1. H/Si(111) (1 ML, one H on each top Si), surface Si atom (bonded to 3 Si, and to O of the adsorbate; level with the adsorbate-free surface's top heavy atom) beside reacted CF3COOH (turned into C2H2F3O2 (with H from the slab, on Si)), coverage 0.87 × 10¹⁴ cm⁻²: r2SCAN on r2SCAN+rVV10 geometries (remark: other products may be lower) Bader charge of Si (ground state) 0.79 e, Bader charge of Si (with the core hole, counting its charge) -0.36 e
2. bare monoclinic-phase HfO2 (-111) substrate, Si atom (in Cl3Si; bonded to 3 Cl, and to Hf of the surface) of the adsorbed product of the step SiCl3* → SiCl2* + Cl* (earlier: Si2Cl6 dissociates at its bond to SiCl3; SiCl3 = trichlorosilyl), coverage 0.76 × 10¹⁴ cm⁻²: r2SCAN on r2SCAN+rVV10 geometries (remark: the product may have lower forms) Bader charge of Si (ground state) 1.59 e, Bader charge of Si (with the core hole, counting its charge) 1.30 e, adsorbate's gain of Bader electrons with the core hole (which overstates the charge transfer) 0.28